Computed values

We ran r2SCAN+rVV10 on a C atom (in a molecule with no bond to the surface; bonded to 2 H and 2 C; one of 2 alike) of intact adsorbed Ru(EtCp)2 on α-Al2O3 (0001) (hydroxylated, bridging OH: 15.3 nm⁻²) (0.73 nm⁻² coverage) and found that its bond length C-H is 1.09 Å, its shortest bond length C-C is 1.49 Å, its longest bond length C-C is 1.53 Å and its height above the adsorbate-free surface's top heavy atom is 4.5 Å.

We ran harmonic transition-state theory on RPBE//rev-vdW-DF2 on the reaction HCOOH* → HCO* + OH* on Ru(0001) precovered with 2.9 tmm per nm² (1.02 nm² cell, tmm: trimethylenemethane) (remark: an adsorbed state may be short-lived) and found that its log10 of the backward rate constant in s⁻¹ (300 °C, per site at unit coverages) is 9.3.